Computed values

Crystal  Case  Method  Remark  Result
ZnO (space group P63mc) doped with 2.6×10²¹ cm⁻³ Hf (6.25% of the Zn sublattice)  neutral dopants in a periodic supercell, undoped r2SCAN lattice parameters, without SOC  LAK on r2SCAN geometries  the same calculation in HSE06 missed its lab check  rigid-band blue shift of the absorption edge of the undoped host at the same electron density 2.721 eV; optical effective mass for the same electron doping modeled by a rigid Fermi-level shift in the undoped host 0.697 mₑ; unscreened intraband plasma energy ħω_p of the dopant-free host with the Fermi level rigidly shifted to the same electron density 3.24 eV
H interstitial at the interface of coherently strained Si0.5Ge0.5 on Si(001)  z = 1.4 Å into Si0.5Ge0.5 from interface 1, at charge +1 1 Ge and 1 Si neighbours, at charge -1 1 Si neighbours  TASK  one site in one model; one charge is only metastable; the same calculation in HSE06 missed its lab check  Fermi level position above the Si0.5Ge0.5 VBM where the stable charge state changes between 0 and -1 -0.10 eV
gaseous H2Se⁺  doublet, cation of: hydrogen selenide  ωB97X-D3(BJ)  -  zero-point vibrational energy 0.367 eV
cleavage of hydrogen from surface-bound Ni(CH2CHCH2), with Ni(CH2CCH2) and H both staying adsorbed, on NiSi2(111) terminated by silicon  -  harmonic transition-state theory on RPBE//rev-vdW-DF2  the barrier may be too low, as DFT didn't follow the whole path  log10 of the forward rate constant in s⁻¹ at 200 °C -2.7; log10 of the forward rate constant in s⁻¹ at 300 °C 0.2; log10 of the forward rate constant in s⁻¹ at 400 °C 2.2; log10 of the reverse reaction rate per site in s⁻¹ at unit coverages and 300 °C 7.1
aqueous-phase reaction between HF and Zr(OH)3(NHZrF3) forming ZrF4 and Zr(OH)3(NH2)  1 molar in pure water, molecules treated as undissociated, explicit solvent omitted  r2SCAN-D4/SMD//B3LYP-D4  checked against only a few measurements; the continuum hydrates HF too weakly  free energy of reaction ΔGr (T = 25 °C) -111.2 kJ/mol
solid Co(C14H24N2)(C5H5) (C14H24N2 has SMILES C(C=NC1CCCCC1)=NC1CCCCC1)  molecular crystal, space group P-1, 2 formula units per primitive cell  rev-vdW-DF2  this method missed its lab check on differences between like compounds; melting and decomposition are ignored; this method overstates metal-organics' vapor pressures, on average over tenfold; this functional's sublimation energies depend on the pseudopotentials  log10 of the vapor pressure in Pa at 25 °C -6.3; log10 of the vapor pressure in Pa at 150 °C 0.6; log10 of the vapor pressure in Pa at 200 °C 2.4; log10 of the vapor pressure in Pa at 250 °C 3.7; subl. temp. (VP = 1 mmHg) 466 K
gallium-doped wurtzite Al0.67Sc0.33N (8.33% of cation sites)  (0001) film, in-plane biaxial strain +1%, a single quasi-random Al28Sc16Ga4N48 configuration  DFT (r2SCAN)  the same calculation in r2SCAN+rVV10 missed its lab check  thickness-extensional coupling factor squared, k_t² 23.9 %
HfO2 on In3GaZn2O8 (both amorphous)  Hf atom (bonded to 6 O at 2.02 to 2.25 Å; 0.1 Å into the amorphous In3GaZn2O8 from the interface) in a stack  r2SCAN ΔSCF on HSE06 geometries  atoms' shifts narrowly missed their lab check; one small model of the interface; the frozen core made Hf's shifts 21% too large in test molecules; includes this model's interface dipole  ΔEB(Hf 4f) referenced to the average line position inside the a-HfO2 layer 0.42 eV
gaseous [ZnF2]2  name: zinc difluoride dimer  ωB97M-V//ωB97X-D3(BJ)  -  F 2p weight in the hole orbital created by vertical ionization 90 %; Zn 3d weight in the hole orbital created by vertical ionization 10 %; root-mean-square (RMS) radius of the orbital from which the electron is removed in vertical ionization 3.0 Å
the gas-phase reaction Sn(NEt2)4 + H2S → Sn(NEt2)3(SH) + HNEt2  -  transition-state theory on ωB97M(2)//PBE0-D3(BJ)  not checked against measurements; the reactants first form a complex; the barrier from the reactants' complex may be much higher  log10(k′/s⁻¹), with k′ the pseudo-first-order rate constant at 100 Pa co-reactant and 200 °C 1.6; log10(k′/s⁻¹), with k′ the pseudo-first-order rate constant at 100 Pa co-reactant and 300 °C 1.7; log10(k′/s⁻¹), with k′ the pseudo-first-order rate constant at 100 Pa co-reactant and 400 °C 1.8
an isolated pair of neutral V and Ag atoms  lowest electronic state found, relative to the separate atoms  scalar-relativistic LDA  not checked against measurements  interatomic potential at 0.6 Å 998.2 eV; interatomic potential at 0.7 Å 554.5 eV; interatomic potential at 0.8 Å 322.0 eV; interatomic potential at 0.9 Å 195.4 eV; interatomic potential at 1 Å 122.0 eV; interatomic potential at 1.1 Å 77.17 eV
Cl-covered monoclinic HfO2(-111), 9.2 Cl atoms/nm²  reaction Hf* + 4 Cl* + iPrOH(g) → Hf vacancy + HfCl3(OiPr)(g) + HCl(g) at a top Hf atom (originally bonded to 4 O and 3 Cl), 1.31 nm² slab cell  RPBE//r2SCAN+rVV10  r2SCAN+rVV10 missed its lab check on which materials etch; includes the strain of a crowded layer; may include a rearrangement of the surface  overall energy of reaction per atom etched -2.37 eV
aqueous equilibrium HP2O7³⁻ ⇌ P2O7⁴⁻ + H⁺  ligand, in any protonation state: pyrophosphate  r2SCAN-D4/SMD//B3LYP-D4 with 12 explicit outer waters  the method's mean absolute error on like measurements is 2.0 log units  acid dissociation constant (pKa) at 25 °C 7.9
elementary step CCHO* + * → CCO* + H* on Mo(111)  -  rev-vdW-DF2  -  r(C···H) of the scissile bond in the transition structure 1.49 Å; transition-state imaginary-mode wavenumber with immobile slab atoms, sign dropped 695 cm⁻¹; transition-state net Bader charge of the adsorbate -1.83 e; zero-point energy correction to the forward activation energy -0.14 eV
S substituting for Si at the (110) twin boundary in MnP-type NiSi  one solute atom per 0.68 nm²  DFT-PBEsol  not checked against measurements  solute segregation energy to the energetically preferred site from a substitutional site in bulk NiSi (negative if bound) -0.24 eV
bare TiN(100)  reaction [CH3O]* + Ru(EtCp)2 → EtCp* + [CH3O]Ru(EtCp) (Ru(EtCp)2 = bis(ethylcyclopentadienyl)ruthenium) at a full inhibitor layer of trimethoxy(propyl)silane (bound by Si(nPr)(OMe)3 → SiC5H13O2* + CH3O*; 1.7 per nm²), less one molecule per cell,, 1.78 nm² cell  rev-vdW-DF2//r2SCAN+rVV10  not checked against measurements; an unconfirmed saddle; its electronic state is in doubt  transition-state energy relative to the separated reactants 1.60 eV; transition-state energy relative to the adsorbed state 2.43 eV